Computed values

Crystal, Symmetry, Case, Method, Remark, Result
CaCo2SiGe, I4mm, "neutral N interstitial, 25-atom cell", r2SCAN+SOC, -, average DOS within approximately ±0.4 eV of the Fermi level 0.464 states/eV per atom
Sr3IrO6, P21/c, "neutral O vacancy (site 1 of 3), 40-atom cell, from the pure elements", r²SCAN, not the ground state, energy of formation 3.12 eV
Pb4SSe2Te, R3m, "Na substituting for Pb (next to 3 Se and 3 Te), 1 in 16", HSE, -, theoretical largest spacing between adjacent energy levels near the Fermi level 0.745 eV; theoretical E_LUMO − E_HOMO 0.000 eV
rhombohedral SrLaAsSe, R3m, "bismuth at the selenium position, 1 in 7", rSCAN, doubtful, total magnetization of the cell 1 μB
rhombohedral Hf7C3, R-3m, "neutral hafnium vacancy defect (site 2 of 4), 30-atom cell", HSE, -, average DOS within approximately ±0.4 eV of the Fermi level 0.457 states/eV per atom
monoclinic Y6PAs5, C2/m, "zirconium at the yttrium position (site 1 of 2), 1 in 18", HISS, doubtful, average DOS within approximately ±0.4 eV of the Fermi level 0.098 states/eV per atom
trigonal SnSiGe2, P3m1, -, GGA-PBEsol, doubtful, average DOS within approximately ±0.4 eV of the Fermi level 0.193 states/eV per atom
LiErS2, R-3m, -, GGA-PBEsol, -, volume per atom 19.2 Å^3/atom
trigonal Ge3SeTe2, P3m1, -, HSE, -, theoretical band gap Eg 0.77 eV
monoclinic BaH2O7Br2, C2/c, "neutral bromine vacancy defect, 24-atom cell", GGA-PBEsol, -, theoretical E_LUMO − E_HOMO 1.060 eV
tetragonal Ir3Rh, I4/mmm, "(100)-oriented surface, 7.6 Å film", GGA-PBEsol, -, work function Φ 5.58 eV
tetragonal SrNi2Ge2, I4/mmm, -, vdW-DF2, doubtful: it includes the strain energy of another functional's geometry, enthalpy of formation -0.42 eV per atom